First-principles data

Compound, Space group, measured, Theory, Computed band gap [eV]
rhombohedral TlBiTe2, #166, -, rev-vdW-DF2, 0.32
rhombohedral HgCl2, #166, HgCl2 (Pnma): band gap 4.4 eV, r2SCAN+rVV10, 2.45
monoclinic Sr2PbB6S12, #9, -, HSE06 hybrid DFT, 3.13
trigonal Ca2H2O, #164, -, HSE06+D3, 3.14
YRe2, P63/mmc, "band gap 0 eV (C14, a metal, no gap)", r2SCAN meta-GGA, 0.00
monoclinic TiSiSe4, #12, -, HSE06 hybrid DFT, 1.17
PbYCuSe3, Cmcm, -, HSE06 hybrid DFT, 2.03
tetragonal KLi2SbS4, #121, -, DD-r2SCANH with spin-orbit coupling, 4.18